Simulation summary

bare, unpassivated (-111) surface of the monoclinic polymorph of HfO2, surface Hf atom (bonded to 6 O, and to O of the adsorbate; 1.1 Å below the adsorbate-free surface's top heavy atom; one of 3 alike) beside intact adsorbed W(CO)6, 0.76 nm⁻² coverage / PBEsol ΔSCF on r2SCAN+rVV10 geometries (remark: its lab check passed, but had no case like this; less sure for a transition metal in a compound) / Hf 4f7/2 binding energy shift relative to the substrate peak 0.16 eV